First-principles data

According to a fit to the RPA's screening (on r²SCAN's bands), BaIn₂P₂ in P6₃/mmc, no. 194 has an inverse screening radius of 1.19 Å⁻¹.
According to G0W0 with the Bethe-Salpeter equation (from r²SCAN), Ca₂Ni₃O₈ in C2/m, no. 12 (remark: estimated for the indirect exciton, with the direct one at 1.38 eV) has a calculated optical bandgap at the G0W0/BSE level of 1.30 eV.
At the r²SCAN level, FeCoPd₆ in P4/mmm, no. 123 shows a modulus of rigidity (G) of 64 GPa and a Young's modulus (Y) of 171 GPa.
At the r²SCAN level, CrZr₃S₆ in R3̄, no. 148 shows an enthalpy of formation of -1.66 eV/atom.
At the r²SCAN+U level, SnV₆O₁₂ in P1̄, no. 2 shows an enthalpy of formation of -2.36 eV/atom.
According to HSE06, Co₂RhS₄ in Imma, no. 74 has a calculated lowest direct bandgap of 1.51 eV.
According to HSE06, AgHg₂AlTe₄ in I4̄2m, no. 121 has a calculated bandgap energy of 0.97 eV.
According to r²SCAN, the (112̄0) surface of ZrPdPb in P6₃/mmc, no. 194 has a work function of 4.33 eV.
According to r²SCAN, CdInAsS in R3m, no. 160 has an enthalpy of formation of -0.58 eV/atom.
At the r²SCAN level, KCu₂NbS₄ in Ama2, no. 40 shows a r2SCAN high-frequency relative permittivity of 4.96.
At the diffusion Monte Carlo on cohesion (with LDA's fixed nodes, against r²SCAN) level, AsSe₂ in C2, no. 5 shows a DMC correction to the cohesive energy of 0.05 eV/atom.
At the r²SCAN level, the (112) surface of Fe₅SiB₂ in I4/mcm, no. 140 shows a surface energy per unit area of 2.39 J/m2.